First-principles data

Formula & Space group & System & Theory & Remark & Result \\
\hline
rhombohedral samarium oxyfluoride & - & negative charge carriers (e⁻) & r2SCAN+SOC & - & thermoelectric power (TEP) at 600 K with doping of 1e+18 per cubic centimetre -712 μV K⁻¹; thermoelectric power (TEP) at 600 K with doping of 1e+19 per cubic centimetre -513 μV K⁻¹; thermoelectric power (TEP) at 600 K with doping of 1e+20 per cubic centimetre -315 μV K⁻¹; thermoelectric power (TEP) at 600 K with doping of 1e+21 per cubic centimetre -121 μV K⁻¹ \\
rhombohedral NaTmS$_{2}$ & R$\bar{3}$m & negative charge carriers (e⁻) & HSE06 & - & thermoelectric power (TEP) at 600 K with doping of 1e+18 per cubic centimetre -621 μV K⁻¹; thermoelectric power (TEP) at 600 K with doping of 1e+19 per cubic centimetre -423 μV K⁻¹; thermoelectric power (TEP) at 600 K with doping of 1e+20 per cubic centimetre -231 μV K⁻¹; thermoelectric power (TEP) at 600 K with doping of 1e+21 per cubic centimetre -80 μV K⁻¹ \\
SrAg2SnSe4 & I222 & holes & r2SCAN+SOC & The undoped crystal's own electrons and holes change the coefficient by 10 μV/K or more up to 10¹⁸ per cm³ at 300 K, up to 10¹⁹ at 600 K and up to 10¹⁹ at 900 K, and the second set's often at heavier doping and lower temperature too. Those values hang on the gap, and on giving electrons and holes the same relaxation time. r2SCAN usually makes a gap too narrow. HSE06 gives these bands a gap of 0.62 eV & thermoelectric power (TEP) at 600 K with doping of 1e+18 per cubic centimetre 52 μV K⁻¹; thermoelectric power (TEP) at 600 K with doping of 1e+19 per cubic centimetre 235 μV K⁻¹; thermoelectric power (TEP) at 600 K with doping of 1e+20 per cubic centimetre 106 μV K⁻¹ \\
B2 HfOs & - & hole-type charge carriers & r2SCAN+SOC & The undoped crystal's own electrons and holes change the coefficient by 10 μV/K or more up to 10²¹ per cm³ at 300 K, up to 10²¹ at 600 K and up to 10²¹ at 900 K, and the second set's often at heavier doping and lower temperature too. Those values hang on the overlap, and on giving electrons and holes the same relaxation time. HSE06 gives these bands no gap & thermoelectric power (TEP) at 600 K with doping of 1e+18 per cubic centimetre 9 μV K⁻¹; thermoelectric power (TEP) at 600 K with doping of 1e+19 per cubic centimetre 9 μV K⁻¹; thermoelectric power (TEP) at 600 K with doping of 1e+20 per cubic centimetre 10 μV K⁻¹; thermoelectric power (TEP) at 600 K with doping of 1e+21 per cubic centimetre 11 μV K⁻¹ \\
Ba4SrTe5 & R-3m & electrons & r2SCAN+SOC & - & thermoelectric power (TEP) at 600 K with doping of 1e+18 per cubic centimetre -572 μV K⁻¹; thermoelectric power (TEP) at 600 K with doping of 1e+19 per cubic centimetre -374 μV K⁻¹; thermoelectric power (TEP) at 600 K with doping of 1e+20 per cubic centimetre -184 μV K⁻¹; thermoelectric power (TEP) at 600 K with doping of 1e+21 per cubic centimetre -61 μV K⁻¹ \\
triclinic BaPd(IO$_{3}$)$_{4}$ & P1 & hole-type charge carriers & r2SCAN+SOC & The holes are so heavy that they may hop rather than move in bands, which the calculation assumes & thermoelectric power (TEP) at 600 K with doping of 1e+18 per cubic centimetre 800 μV K⁻¹; thermoelectric power (TEP) at 600 K with doping of 1e+19 per cubic centimetre 601 μV K⁻¹; thermoelectric power (TEP) at 600 K with doping of 1e+20 per cubic centimetre 403 μV K⁻¹; thermoelectric power (TEP) at 600 K with doping of 1e+21 per cubic centimetre 201 μV K⁻¹ \\
orthorhombic ZnAlON & Pmc2$_{1}$ & negative charge carriers (e⁻) & HSE06+SOC & - & thermoelectric power (TEP) at 600 K with doping of 1e+18 per cubic centimetre -429 μV K⁻¹; thermoelectric power (TEP) at 600 K with doping of 1e+19 per cubic centimetre -237 μV K⁻¹; thermoelectric power (TEP) at 600 K with doping of 1e+20 per cubic centimetre -84 μV K⁻¹ \\
monoclinic SnTe$_{2}$S$_{6}$ & C2/m & negative charge carriers (e⁻) & r2SCAN+SOC & The undoped crystal's own electrons and holes change the coefficient by 10 μV/K or more up to 10¹⁹ per cm³ at 900 K, and the second set's often at heavier doping and lower temperature too. Those values hang on the gap, and on giving electrons and holes the same relaxation time. r2SCAN usually makes a gap too narrow. HSE06 gives these bands a gap of 1.13 eV & thermoelectric power (TEP) at 600 K with doping of 1e+18 per cubic centimetre -524 μV K⁻¹; thermoelectric power (TEP) at 600 K with doping of 1e+19 per cubic centimetre -332 μV K⁻¹; thermoelectric power (TEP) at 600 K with doping of 1e+20 per cubic centimetre -168 μV K⁻¹; thermoelectric power (TEP) at 600 K with doping of 1e+21 per cubic centimetre -71 μV K⁻¹ \\